{"compound": "monoclinic SnSi3Ge6", "space_group": "Cm", "method": "WC", "remark": "doubtful: it includes the strain energy of another functional's geometry", "mixing enthalpy with respect to Imm2 SnGe9 and Imm2 SnSi9 [meV/atom]": 18.58}